Simulation summary

We ran r2SCAN on monoclinic WTi3C4 [C2/m] and found that its shear modulus is 221 GPa and its Young's modulus is 531 GPa.